Calculated properties

Calculations on a hexagonal wurtzite Al₀.₆₇Sc₀.₃₃N(0001) slab between the Si-terminated (111) surfaces of two NiSi₂ electrodes shorted together (8 cation planes thick, ordered alloy with zigzag chains of the rarer cation, fluorite-type NiSi2 strained to fit the film, abrupt single-domain model, polarized from bottom to top, with one N vacancy in the outermost layer at the top interface, one per 83 Å², neutral cell, planes counted from the interface that the polarization points away from) with r²SCAN+rVV10 (remark: not checked against measurements) yield a change in band position relative to the Fermi level in cation plane 1 on introducing the defect of -0.09 eV, a change in band position relative to the Fermi level in cation plane 2 on introducing the defect of -0.13 eV, a change in band position relative to the Fermi level in cation plane 3 on introducing the defect of -0.20 eV, a change in band position relative to the Fermi level in cation plane 4 on introducing the defect of -0.26 eV, a change in band position relative to the Fermi level in cation plane 5 on introducing the defect of -0.34 eV and a change in band position relative to the Fermi level in cation plane 6 on introducing the defect of -0.38 eV. With r²SCAN+rVV10, we obtain for a shorted capacitor of wurtzite AlN (0001) between NiAl(110) electrodes (8 cation planes thick, CsCl-type NiAl strained to fit the film, abrupt single-domain model, polarized from bottom to top, with one N moved from the film's outermost layer into the electrode at the top interface, one per 42 Å², neutral cell, planes counted from the interface that the polarization points away from) (remark: not checked against measurements; the electrode is strained by up to 6.0%) a change in band position relative to the Fermi level in cation plane 1 on introducing the defect of -0.05 eV, a change in band position relative to the Fermi level in cation plane 2 on introducing the defect of -0.12 eV, a change in band position relative to the Fermi level in cation plane 3 on introducing the defect of -0.19 eV, a change in band position relative to the Fermi level in cation plane 4 on introducing the defect of -0.25 eV, a change in band position relative to the Fermi level in cation plane 5 on introducing the defect of -0.32 eV and a change in band position relative to the Fermi level in cation plane 6 on introducing the defect of -0.38 eV. Calculations on a shorted metal-ferroelectric-metal structure of Pca2_1 Hf₀.₅Zr₀.₅O₂(001) with Au(111) as top and bottom electrodes (8 cation planes thick, ordered alloy, fcc Au strained to fit the film, abrupt single-domain model, polarization counted from cubic fluorite, polarized from bottom to top, with one O moved from the film's outermost layer into the electrode at the bottom interface, one per 79 Å², neutral cell, planes counted from the interface that the polarization points away from) with r²SCAN+rVV10 (remark: not checked against measurements; an electrode reconstructed) yield a change in band position relative to the Fermi level in cation plane 1 on introducing the defect of -0.77 eV, a change in band position relative to the Fermi level in cation plane 2 on introducing the defect of -0.82 eV, a change in band position relative to the Fermi level in cation plane 3 on introducing the defect of -0.65 eV, a change in band position relative to the Fermi level in cation plane 4 on introducing the defect of -0.47 eV, a change in band position relative to the Fermi level in cation plane 5 on introducing the defect of -0.29 eV and a change in band position relative to the Fermi level in cation plane 6 on introducing the defect of -0.14 eV.